| Formula | Symmetry | System | Theory | Lowest optical phonon at the zone centre (negative if imaginary) [cm⁻¹] |
|---|---|---|---|---|
| ordered Ge$_{0.75}$Si$_{0.25}$ | P3m1 | [0001] axis strained uniaxially by -1% | Tersoff (force field) | 117.9 |